a-InGaZnO₄ (cooling rate 270 K/ps), Zn atom (bonded to 4 O; 2.76 Å from the defect) at interstitial H (charge -1; as a hydroxyl; nearest metals In at 2.4 Å, In at 2.6 Å, Zn at 2.6 Å, Zn at 2.8 Å and Ga at 2.9 Å)
functional: r2SCAN meta-GGA
remark: such values missed their lab check; a learned potential made the glass; it may ionize in a larger cell; metals trap two of the electrons, and in HSE06 such forms are almost never as stable as charge +1; includes a lasting rearrangement of the glass
electric quadrupole interaction constant C_Q(⁶⁷Zn): -28.0 MHz
η_Q: 0.55

β-trisilicon tetranitride, complex of Si-site C and Si-site Hf (C_Si–Hf_Si), charge +1, spin 1/2, about C1 symmetry, nucleus: Hf with 5 N at 1.99 to 2.78 Å, part of the defect, 3.22 Å from the atom with the most spin
functional: PBEsol on HSE06 geometries
net spin within the atom's Voronoi cell: -0.002 electrons

B1 magnesia, complex of Mg-site Li and Mg-site Ti (Li_Mg–Ti_Mg), in its lowest form at each charge
functional: HSE06 hybrid DFT
remark: the supercell may bias an open shell's anisotropy; not checked against measurements
ε(+1/0) − E_VBM at ΔV/V = -1.5% (hydrostatic): 3.541 eV
ε(+1/0) − E_VBM at ΔV/V = +1.5% (hydrostatic): 3.517 eV
charge transition level ε(+1/0) relative to the VBM at -2% biaxial strain in the (001) plane, most favorable defect orientation: 3.508 eV
charge transition level ε(+1/0) relative to the VBM at +2% biaxial strain in the (001) plane, most favorable defect orientation: 3.458 eV
thermodynamic transition level (+1/0) relative to the valence band maximum, uniaxial stress along [110] giving -1% strain, energetically preferred orientation: 3.503 eV
thermodynamic transition level (+1/0) relative to the valence band maximum, uniaxial stress along [110] giving +1% strain, energetically preferred orientation: 3.470 eV

gaseous GeMe4, name: tetramethylgermane
functional: G0W0@ωB97X-D3(BJ)//ωB97X-D3(BJ)
binding energy of occupied level 1, counted from the highest, with levels of like energy grouped: 10.5 eV
binding energy of occupied level 2, counted from the highest, with levels of like energy grouped: 13.6 eV
binding energy of occupied level 3, counted from the highest, with levels of like energy grouped: 14.0 eV
binding energy of occupied level 4, counted from the highest, with levels of like energy grouped: 14.4 eV
binding energy of occupied level 5, counted from the highest, with levels of like energy grouped: 16.0 eV

zinc-blende gallium(III) arsenide [No. 216], complex of a Ga-on-As antisite defect and As-site N (Ga_As–N_As), charge -1, spin 1/2, about C1 symmetry, nucleus: As with 4 Ga at 2.46 to 2.51 Å, 3.88 Å from the atom with the most spin
functional: r2SCAN on HSE06 geometries
remark: the isotropic part lacks core polarization; in a test radical the isotropic part was over 25% off the all-electron value
⁷⁵As isotropic hyperfine coupling constant a_iso: 52.8 MHz
⁷⁵As dipolar hyperfine coupling A_dip (A∥ = A_iso + 2A_dip): 21.2 MHz

MoP [P-6m2], interstitial Au
functional: PBEsol on r2SCAN geometries
remark: not checked against measurements; it pushes an atom of P off its site
heat of solution of Au from bulk gold: 7.11 eV

HfBr₄(g) + 3 SiH₃N(CH₃)₂(g) → HfSi(s) + 3 HN(CH₃)₂(g) + 2 SiBr₂(g) + 3 H₂(g)
functional: RPBE//rev-vdW-DF2
remark: this method missed its lab check, putting depositions too far uphill
ΔE_elec of reaction: 3.86 eV
reaction Gibbs energy at 200 °C with all gaseous species at partial pressures of 1 bar: 1.47 eV
reaction Gibbs energy at 300 °C with all gaseous species at partial pressures of 1 bar: 0.97 eV
reaction Gibbs energy at 400 °C with all gaseous species at partial pressures of 1 bar: 0.48 eV

reaction Cu(hfac)(cod)* → Cu(cod)* + hfac* on Al-terminated θ-CuAl2(001) precovered with 15.9 Al per nm², 1.83 nm² cell, cod: 1,5-cyclooctadiene, hfac: hexafluoroacetylacetonate
functional: harmonic transition-state theory on RPBE//rev-vdW-DF2
remark: the surface itself rearranges; the saddle has no imaginary mode on a rigid slab; may be too fast, as any rise to the separated fragments isn't counted
200 °C forward rate constant, log10(k/s⁻¹): 10.9
300 °C forward rate constant, log10(k/s⁻¹): 11.2
400 °C forward rate constant, log10(k/s⁻¹): 11.4

gas-phase dissociative ionization e⁻ + LaH(NEtMe)2 → La(NEtMe)2⁺ (rearranged) + H + 2 e⁻
functional: PBE0-D3(BJ)//ωB97X-D3(BJ)
remark: not checked against measurements
E_th (thermochemical, 0 K): 7.26 eV

amorphous In-Zn oxide (In:Zn = 2:1), O atom (bonded to 3 In and 1 Zn; 3.06 Å from the defect) at an O vacancy holding two H (charge 0; as two H on metals; the missing O was bonded to 3 In and 1 Zn; nearest metals In at 2.0 Å, In at 2.1 Å, In at 2.4 Å, Zn at 2.7 Å and In at 3.3 Å)
functional: r2SCAN meta-GGA
remark: not checked against measurements; a learned potential made the glass; with the core hole its sign may differ
O 1s BE shift (initial state only) vs. mean O BE of the defect-free film: -0.35 eV
ΔE_B(O 1s, initial state) with respect to the same site in the defect-free cell: -0.02 eV

bulk GaSb (F-43m) in which 3.12% of the gallium sites are occupied by tin (impurity density 5.5×10²⁰ cm⁻³), periodic array of neutral dopants, at the undoped r2SCAN+rVV10 lattice
functional: r2SCAN meta-GGA
remark: not checked against measurements; rough, as the carriers share unlike valleys
calculated ΔE_g from dopant-induced strain only: -0.086 eV

amorphous In-Zn oxide (In:Zn = 5:1), O atom (bonded to 4 In; 3.25 Å from the defect) at interstitial H (charge +1; as a hydroxyl; nearest metals In at 2.6 Å, In at 2.7 Å, In at 2.8 Å, In at 2.9 Å and In at 3.0 Å)
functional: r2SCAN meta-GGA
remark: not checked against measurements; a learned potential made the glass; without the cell's charged background, about 0.2 eV higher per unit of positive charge; with the core hole its sign may differ
O 1s BE shift (initial state only) vs. mean O BE of the defect-free film: 0.05 eV
ΔE_B(O 1s, initial state) with respect to the same site in the defect-free cell: 0.04 eV

wurtzite aluminium nitride [No. 186], complex of Al-site Ga and Al-site Li (Ga_Al–Li_Al), charge +1, spin 3/2, about Cs symmetry, nucleus: Al with 4 N at 1.87 to 1.89 Å, 3.81 Å from the atom with the most spin, mean of 2 alike
functional: HSE06 hybrid DFT
quadrupole coupling constant C_Q(²⁷Al): 3.66 MHz
quadrupolar asymmetry parameter η_Q: 0.38
net spin within the atom's Voronoi cell: -0.003 electrons
spin-up minus spin-down s occupation in the atom's PAW sphere: -0.003 electrons
p contribution to the site's PAW-sphere spin magnetisation: -0.005 electrons
atomic d spin population ρ_d (PAW sphere): 0.004 electrons

diamond (carbon), complex of substitutional B and substitutional O (B_C–O_C), charge -2, spin 1/2, about C1 symmetry, nucleus: C with 3 C at 1.45 to 1.47 Å, 2.95 Å from the atom with the most spin
functional: HSE06 hybrid DFT
isotropic ¹³C hyperfine coupling constant: 48.7 MHz
dipolar part of the ¹³C hyperfine interaction, (A∥ − A_iso)/2: 13.9 MHz
net spin within the atom's Voronoi cell: 0.113 electrons
spin-up minus spin-down s occupation in the atom's PAW sphere: 0.009 electrons
p contribution to the site's PAW-sphere spin magnetisation: 0.073 electrons

hydroxylated monoclinic-phase HfO₂(1̄11) at 2.3 terminal plus 2.3 bridging OH per nm², reaction O-H* + SiH3Me → O-SiH2Me* + H2 (first ligand exchange), 1.31 nm² cell
functional: r2SCAN+rVV10
zero-point energy correction to the activation barrier from the adsorbed state: 0.00 eV
zero-point vibrational energy (ZPVE) correction to the transition state energy with respect to the isolated reactants: 0.05 eV
ZPE(adsorbed pre-reaction complex) − ZPE(separated reactants): 0.06 eV
vibrational zero-point energy of the separated products relative to the separated reactants: -0.17 eV

zinc-blende GaP [F-43m], Mg on Ga's site next to a vacancy of P, in its lowest form at each charge
functional: r2SCAN meta-GGA
remark: not checked against measurements
(0/-1) CTL above the VBM: 1.12 eV
shift per unit pressure of the (0/-1) defect level measured from the valence band edge, E_T − E_V: -31 meV/GPa
pressure derivative of the (0/-1) level depth below the conduction-band minimum: 12 meV/GPa